DFT results

Calculations on W incorporated on the In sublattice (WIn) in InP (charge state +1, 2 unpaired electrons, free-carrier scattering neglected, defect concentration 1 × 10²⁰ cm⁻³) with HSE06 (partly with r²SCAN force constants) + T-matrix and Boltzmann transport (remark: the same calculation in r2SCAN missed its lab check on dopants that give free carriers; the defect's scattering is probably a little low; leaves out scattering by the defect's spin or reorientation) yield a κ$_{ph}$ at 300 K for a 20 nm phonon-boundary scattering length of 4.29 W/m-K, a κ$_{ph}$ at 300 K for a 100 nm phonon-boundary scattering length of 10.5 W/m-K and a κ$_{ph}$ at 300 K for a 1000 nm phonon-boundary scattering length of 23.2 W/m-K.

Calculations on Ir incorporated on the Al sublattice (IrAl) in alpha-Al$_2$O$_3$ (R$\bar{3}$c, No. 167) (direction-averaged, at a neutral defect density of 1e20 cm^-3) with HSE06 (partly with r²SCAN force constants) + T-matrix and Boltzmann transport (remark: the same calculation in r2SCAN missed its lab check) yield a κ$_{lat}$ at 300 K with the defects modeled as pure mass disorder of 26.5 W/m-K and a lattice thermal conductivity at 300 K with defect scattering from force-constant changes only of 34.2 W/m-K.

With r²SCAN + T-matrix and Boltzmann transport, we obtain for B incorporated on the Ga sublattice (BGa) in GaAs (uncharged defects, concentration 1×10^20 cm^-3) (remark: this method missed its lab check) a κ$_{ph}$ at 300 K for a 20 nm phonon-boundary scattering length of 5.87 W/m-K, a κ$_{ph}$ at 300 K for a 100 nm phonon-boundary scattering length of 11.9 W/m-K and a κ$_{ph}$ at 300 K for a 1000 nm phonon-boundary scattering length of 21.7 W/m-K.

Calculations on Fe in an interstitial position ($\mathrm{Fe_{i}}$) in beta-Ga$_2$O$_3$ (C2/m, No. 12) (charge +1, 3 unpaired electrons, no free-carrier scattering, 1e20 defects/cm³, axes b < c < a) with r²SCAN + T-matrix and Boltzmann transport (remark: this method missed its lab check on dopants that give free carriers; the defect's scattering is probably a little low; leaves out scattering by the defect's spin or reorientation; rough, as an atom is too loosely held to be harmonic) yield a κ$_L$ along a at 300 K of 10.9 W/m-K, a κ$_{ph}$ (∥ b, T = 300 K) of 17.2 W/m-K and a κ$_{lat}$ normal to the ab plane at 300 K of 14.1 W/m-K.

With HSE06 (partly with r²SCAN force constants) + T-matrix and Boltzmann transport, we obtain for interstitial Ti in C (Fd-3m) (neutral) (remark: the same calculation in r2SCAN missed its lab check; rough, as it's largely extrapolated to long waves; from a small supercell, whose images affect the defect strongly) a lattice thermal conductivity (LTC) with 1 × 10^21 defects/cm^3 at T = 300 K of 189 W/m-K.

Calculations on Mg in an interstitial position ($\mathrm{Mg_{i}}$) in rhombohedral ZnInGaO$_4$ (R3m, No. 160) (ordered structure, charge state +2, phonon-carrier scattering neglected, defect concentration 1×10²⁰ cm⁻³, directionally averaged) with HSE06 (partly with r²SCAN force constants) + T-matrix and Boltzmann transport (remark: the same calculation in r2SCAN missed its lab check on dopants that give free carriers; the defect's scattering is probably a little low; the real, disordered material conducts heat much less well) yield a lattice thermal conductivity κ$_L$ at 300 K with the defect modeled as a massless force-constant perturbation of 20.1 W/m-K.

With r²SCAN + T-matrix and Boltzmann transport, we obtain for Ni in an interstitial position ($\mathrm{Ni_{i}}$) in GaN (orientation-averaged, defect charge +2, spin moment 2 μ$_B$, concentration 1·10²⁰ cm⁻³, neglecting scattering by free electrons and holes) (remark: this method missed its lab check on dopants that give free carriers; the defect's scattering is probably a little low; leaves out scattering by the defect's spin or reorientation) a κ$_{ph}$ at 300 K for a 20 nm phonon-boundary scattering length of 14.7 W/m-K, a κ$_{ph}$ at 300 K for a 100 nm phonon-boundary scattering length of 30.6 W/m-K and a κ$_{ph}$ at 300 K for a 1000 nm phonon-boundary scattering length of 61.5 W/m-K.

With PBEsol (partly with r²SCAN force constants) + T-matrix and Boltzmann transport, we obtain for a substitutional N atom (NSi) in Si (neutral defect with 1 unpaired electron, nitrogen relaxed off-center) (remark: the same calculation in r2SCAN missed its lab check; leaves out scattering by the defect's spin or reorientation; from a small supercell, whose images affect the defect strongly; sensitive to a small gap between the defect's levels) a lattice thermal conductivity κ$_L$ (300 K, 1e17 defects/cm³) of 131 W/m-K, a κ$_{ph}$ (T = 300 K, n$_{def}$ = 1 × 10¹⁸ cm⁻³) of 129 W/m-K, a k$_L$ (300 K, defect conc. 1e19 cm⁻³) of 113 W/m-K, a κ$_{ph}$ (T = 300 K, N$_{def}$ = 1 × 10²⁰ cm⁻³) of 68.6 W/m-K and a lattice thermal conductivity (LTC) with 1 × 10^21 defects/cm^3 at T = 300 K of 26.6 W/m-K.

With PBEsol (partly with r²SCAN force constants) + T-matrix and Boltzmann transport, we obtain for Fe on Si's site in 3C-SiC (F-43m) (neutral, 1e20 defects/cm³) (remark: the same calculation in r2SCAN missed its lab check; may not be converged in the phonon mesh; from a small supercell, whose images affect the defect strongly) a κ$_{lat}$ at 300 K with the defects modeled as pure mass disorder of 305 W/m-K and a lattice thermal conductivity at 300 K with defect scattering from force-constant changes only of 373 W/m-K.

With HSE06 (partly with r²SCAN force constants) + T-matrix and Boltzmann transport, we obtain for Ge on As's site in zinc-blende AlAs (F-43m) (charge -1, no free-carrier scattering, 1e20 defects/cm³) (remark: the same calculation in r2SCAN missed its lab check on dopants that give free carriers; the defect's scattering is probably a little low; the change in the bonds probably reaches beyond the atoms calculated) a lattice thermal conductivity at 300 K with defect scattering from force-constant changes only of 81.1 W/m-K.

With HSE06 (partly with r²SCAN force constants) + T-matrix and Boltzmann transport, we obtain for Na on Si's site in β-Si3N4 (P63/m) (charge -3, no free-carrier scattering, 1e20 defects/cm³, averaged over directions) (remark: the same calculation in r2SCAN missed its lab check on dopants that give free carriers; this method makes the pure crystal's conductivity far too high) a κ$_{lat}$ at 300 K with the defects modeled as pure mass disorder of 201 W/m-K.

With HSE06 (partly with r²SCAN force constants) + T-matrix and Boltzmann transport, we obtain for B in an interstitial position ($\mathrm{B_{i}}$) in Ge (charge state +1, free-carrier scattering neglected, defect concentration 1 × 10²⁰ cm⁻³) (remark: the same calculation in r2SCAN missed its lab check on dopants that give free carriers; from a small supercell, whose images affect the defect strongly) a lattice thermal conductivity κ$_L$ at 300 K with the defect modeled as a massless force-constant perturbation of 46.2 W/m-K.

Calculations on Pt incorporated on the In sublattice (PtIn) in bixbyite In$_2$O$_3$ (Ia$\bar{3}$, No. 206) (In site with S$_6$ symmetry, charge state +1, free-carrier scattering neglected, defect concentration 1 × 10²⁰ cm⁻³) with HSE06 (partly with r²SCAN force constants) + T-matrix and Boltzmann transport (remark: the same calculation in r2SCAN missed its lab check on dopants that give free carriers) yield a κ$_{lat}$ at 300 K with the defects modeled as pure mass disorder of 11.9 W/m-K.

With r²SCAN + T-matrix and Boltzmann transport, we obtain for Hf incorporated on the B sublattice (HfB) in zinc-blende BN (charge state +1, free-carrier scattering neglected, defect concentration 1 × 10²⁰ cm⁻³) (remark: this method missed its lab check on dopants that give free carriers; the defect's scattering is probably a little low) a lattice thermal conductivity at 300 K with defect scattering from force-constant changes only of 310 W/m-K.

With PBEsol (partly with r²SCAN force constants) + T-matrix and Boltzmann transport, we obtain for Be incorporated on the Mg sublattice (BeMg) in MgO (neutral, Be relaxed off-center, defect concentration 1 × 10²⁰ cm⁻³) (remark: the same calculation in r2SCAN missed its lab check) a κ$_{ph}$ at 300 K for a 20 nm phonon-boundary scattering length of 17.0 W/m-K, a κ$_{ph}$ at 300 K for a 100 nm phonon-boundary scattering length of 26.4 W/m-K and a κ$_{ph}$ at 300 K for a 1000 nm phonon-boundary scattering length of 35.2 W/m-K.

Calculations on Si in an interstitial position ($\mathrm{Si_{i}}$) in GaP (charge state +2, free-carrier scattering neglected, defect concentration 1 × 10²⁰ cm⁻³) with HSE06 (partly with r²SCAN force constants) + T-matrix and Boltzmann transport (remark: the same calculation in r2SCAN missed its lab check on dopants that give free carriers; the defect's scattering is probably a little low; from a small supercell, whose images affect the defect strongly) yield a κ$_{ph}$ at 300 K for a 20 nm phonon-boundary scattering length of 6.09 W/m-K, a κ$_{ph}$ at 300 K for a 100 nm phonon-boundary scattering length of 13.3 W/m-K and a κ$_{ph}$ at 300 K for a 1000 nm phonon-boundary scattering length of 30.9 W/m-K.